Formula	Space group	Functional	Elastic shear modulus [GPa]	Young's modulus E [GPa]
BiAs3O6	P212121	r2SCAN	16	39